Calculated properties

We ran DFT-LDA on monoclinic (P21/c) Hf0.25Zr0.75O2 with Si on 3.12% of the cation sites (stress-free, one quasi-random Zr24Hf7SiO64 cell) (remark: not checked against measurements) and found that its shortest edge of the pseudocubic cell is 5.091 Å, its middle edge of the pseudocubic cell is 5.141 Å and its longest edge of the pseudocubic cell is 5.264 Å.
We ran r2SCAN+rVV10 on the reaction Si-Si + HBr → Si-Br + H-Si of one molecule with one Si-Si bond in amorphous SiC:H with a hydrogen content of 42 at.% (simulation cell Si40C44H60) (at one 2.39 Å bond picked for a low transition state, for a low product and as typical, with the attacked Si bonded to 2 C and 2 Si, and the leaving Si to 1 H, 2 C and 1 Si at angles of 98°, 116° and 116° to the bond) (remark: this method missed its lab check on reaction energies; the glass is a bond-switching model) and found that its free energy of reaction (each gas at 1 bar, 25 °C) is 0.16 eV, its free energy of reaction (each gas at 1 bar, 400 °C) is 0.76 eV and its free energy of reaction (each gas at 1 bar, 900 °C) is 1.54 eV.